We ran DFT-HSE06 on Si on Hf's site next to Sn on Hf's site in monoclinic HfO2 (P21/c) (charge -1, spin 1/2, about C1 symmetry, nucleus: O with 1 Si at 1.67 Å and 2 Hf at 2.35 to 2.45 Å, 2.86 Å from the atom with the most spin) (remark: this charge is never the stable one) and found that its smallest-magnitude principal value of the ¹⁷O hyperfine tensor is -48.3 MHz, its principal component of A(¹⁷O) with the second-largest magnitude is -48.4 MHz, its ¹⁷O HFC principal value Aii (greatest in magnitude) is -61.9 MHz and its core contribution to the ¹⁷O Fermi contact term is 2.72 MHz.
We ran DFT-HSE06 on a C–C defect pair (C_O–C_O) in monoclinic ZrO2 (P21/c) (charge +1, spin 1/2, on the O site with 3 Zr at a mean 2.09 Å and the O site with 3 Zr at a mean 2.09 Å, about C1 symmetry, nucleus: O with 4 Zr at 2.12 to 2.31 Å, 3.69 Å from the atom with the most spin) and found that its smallest-magnitude principal value of the ¹⁷O hyperfine tensor is -4.03 MHz, its principal component of A(¹⁷O) with the second-largest magnitude is -4.13 MHz, its ¹⁷O HFC principal value Aii (greatest in magnitude) is -10.2 MHz and its core contribution to the ¹⁷O Fermi contact term is 1.27 MHz.
We ran DFT-HSE06 on a Te atom occupying an O lattice site (Te_O) in α-quartz SiO2 (P3221) (charge +1, spin 1/2, about C1 symmetry, nucleus: O with 2 Si at 1.62 to 1.63 Å, 3.13 Å from the atom with the most spin) and found that its smallest-magnitude principal value of the ¹⁷O hyperfine tensor is -2.02 MHz, its principal component of A(¹⁷O) with the second-largest magnitude is -2.05 MHz, its ¹⁷O HFC principal value Aii (greatest in magnitude) is -10.9 MHz and its core contribution to the ¹⁷O Fermi contact term is 2.20 MHz.
We ran DFT-HSE06 on Ti on Mg's site next to a vacancy of Mg in MgO (Fm-3m) (charge +2, spin 1, about C2v symmetry, nucleus: O with 6 Mg at 2.08 to 2.14 Å, 2.94 Å from the atom with the most spin, mean of 2 alike) (remark: HSE06, which gave the structure, may spread the hole too far) and found that its smallest-magnitude principal value of the ¹⁷O hyperfine tensor is 1.64 MHz, its principal component of A(¹⁷O) with the second-largest magnitude is 1.68 MHz, its ¹⁷O HFC principal value Aii (greatest in magnitude) is -6.51 MHz and its core contribution to the ¹⁷O Fermi contact term is 2.18 MHz.
When a Cl atom occupying an O lattice site (Cl_O) in cubic Y2O3 (charge -1, spin 1, about C1 symmetry, nucleus: O with 4 Y at 2.23 to 2.28 Å, 6.76 Å from the atom with the most spin) is calculated with DFT-HSE06, the smallest-magnitude principal value of the ¹⁷O hyperfine tensor is -6.22 MHz, the principal component of A(¹⁷O) with the second-largest magnitude is -6.44 MHz, the ¹⁷O HFC principal value Aii (greatest in magnitude) is -11.9 MHz and the core contribution to the ¹⁷O Fermi contact term is 1.19 MHz.
We ran DFT-HSE06 on a Cu–Sn defect pair (Cu_Zn–Sn_Zn) in wurtzite ZnO (P63mc) (charge +2, spin 1/2, about C1 symmetry, nucleus: O with 4 Zn at 1.96 to 1.98 Å, 4.88 Å from the atom with the most spin) and found that its smallest-magnitude principal value of the ¹⁷O hyperfine tensor is -0.83 MHz, its principal component of A(¹⁷O) with the second-largest magnitude is -0.85 MHz, its ¹⁷O HFC principal value Aii (greatest in magnitude) is -2.78 MHz and its core contribution to the ¹⁷O Fermi contact term is 0.47 MHz.
We ran DFT-HSE06 on a Ca–F defect pair (Ca_Al–F_O) in sapphire (Al2O3) (charge +1, spin 1/2, about C1 symmetry, nucleus: O with 4 Al at 1.87 to 2.17 Å and 1 O at 2.12 Å, with the most spin) and found that its smallest-magnitude principal value of the ¹⁷O hyperfine tensor is 20.3 MHz, its principal component of A(¹⁷O) with the second-largest magnitude is 20.5 MHz, its ¹⁷O HFC principal value Aii (greatest in magnitude) is -221 MHz and its core contribution to the ¹⁷O Fermi contact term is 67.7 MHz.
When a Ca–Li defect pair (Ca_Ga–Li_Ga) in monoclinic Ga2O3 (charge 0, spin 1/2, on the Ga site with 4 O at a mean 1.84 Å and the Ga site with 6 O at a mean 2.00 Å, about C1 symmetry, nucleus: O with 3 Ga at 1.84 to 1.94 Å, 2.57 Å from the atom with the most spin) is calculated with DFT-HSE06, the smallest-magnitude principal value of the ¹⁷O hyperfine tensor is -1.06 MHz, the principal component of A(¹⁷O) with the second-largest magnitude is -1.18 MHz, the ¹⁷O HFC principal value Aii (greatest in magnitude) is -8.36 MHz and the core contribution to the ¹⁷O Fermi contact term is 1.52 MHz.
We ran DFT-HSE06 on a C atom occupying an O lattice site (C_O) in hexagonal La2O3 (charge 0, spin 1, on the O site with 6 La at a mean 2.73 Å, about C2h symmetry, nucleus: O with 4 La at 2.37 to 2.43 Å, 3.14 Å from the atom with the most spin, mean of 4 alike) and found that its smallest-magnitude principal value of the ¹⁷O hyperfine tensor is -0.41 MHz, its principal component of A(¹⁷O) with the second-largest magnitude is -0.84 MHz, its ¹⁷O HFC principal value Aii (greatest in magnitude) is -5.23 MHz and its core contribution to the ¹⁷O Fermi contact term is 1.23 MHz.
When a Mg–vacancy defect pair (Mg_Hf–V_O) in ordered Hf0.5Zr0.5O2 (Pc) (polar orthorhombic phase, Hf and Zr in alternate (001) planes, charge -1, spin 1/2, on the O site with 2 Hf and 1 Zr at a mean 2.11 Å, about C1 symmetry, nucleus: O with 1 Hf at 2.07 Å and 2 Zr at 2.07 to 2.17 Å, 4.21 Å from the atom with the most spin) is calculated with DFT-HSE06, the smallest-magnitude principal value of the ¹⁷O hyperfine tensor is -11.4 MHz, the principal component of A(¹⁷O) with the second-largest magnitude is -11.5 MHz, the ¹⁷O HFC principal value Aii (greatest in magnitude) is -16.9 MHz and the core contribution to the ¹⁷O Fermi contact term is 1.19 MHz.
When Os on In's site in bixbyite In2O3 (Ia-3) (charge +3, spin 1, on the In site with 6 O at a mean 2.19 Å, about C2 symmetry, nucleus: O with 1 Os at 2.08 Å and 3 In at 2.16 to 2.30 Å, 2.08 Å from the atom with the most spin, mean of 2 alike) is calculated with DFT-HSE06, the smallest-magnitude principal value of the ¹⁷O hyperfine tensor is -3.01 MHz, the principal component of A(¹⁷O) with the second-largest magnitude is 3.61 MHz, the ¹⁷O HFC principal value Aii (greatest in magnitude) is 5.39 MHz and the core contribution to the ¹⁷O Fermi contact term is 0.27 MHz.
When a vacancy–H defect pair (V_O–H_i) in zircon (ZrSiO4) (charge 0, spin 1/2, about Cs symmetry, nucleus: O with 1 Si at 1.62 Å and 2 Zr at 2.12 to 2.25 Å, 4.42 Å from the atom with the most spin, mean of 2 alike) is calculated with DFT-HSE06 (remark: this charge is never the stable one), the smallest-magnitude principal value of the ¹⁷O hyperfine tensor is -13.9 MHz, the principal component of A(¹⁷O) with the second-largest magnitude is -14.1 MHz, the ¹⁷O HFC principal value Aii (greatest in magnitude) is -19.2 MHz and the core contribution to the ¹⁷O Fermi contact term is 0.95 MHz.